Simulation summary

r2SCAN+rVV10 predicts that ZrCl4 adsorbed on a free monolayer of WSe2 (coverage 0.66 per nm², intact) has a net charge of the adsorbed species by Bader partitioning of -0.02 e and an adsorption-induced vacuum level shift of 0.08 eV.

r2SCAN on r2SCAN+rVV10 geometries gives a C atom (bonded to H, C and N; one of 2 alike) of intact adsorbed 1,3-dimethylimidazol-2-ylidene on clean Cu(111) (adsorption density 1.14 nm⁻²) (remark: the hole is probably overscreened in this small cell; a charge-transfer final state, so the main line may lie higher) a final-state partial charge on C from Bader analysis, including the charge of the core hole of -0.83 e and an increase in the adsorbate's Bader electron population with the core hole (an overestimate of the charge transfer) of 0.74.

LAK on r2SCAN geometries predicts that an O atom (bonded to 1 In and 2 Ga; 2.89 Å from the defect) at interstitial H (charge +1; as a hydroxyl; nearest metals Ga at 2.4 Å, In at 2.7 Å, In at 2.8 Å, Ga at 2.9 Å and Zn at 3.0 Å) in In-Ga-Zn oxide (amorphous, 2:1:1 metal atomic ratio) (remark: such values missed their lab check; a learned potential made the glass) has a C_Q (e²qQ/h) of ¹⁷O of 4.11 MHz.

HSE06 hybrid DFT gives Al(i) in zinc-blende GaAs (μi = μi(pure element) for every species) (remark: a lower state may be missing; not checked against measurements) a defect formation energy of the +3 charge state for EF at the valence band edge of 1.16 eV.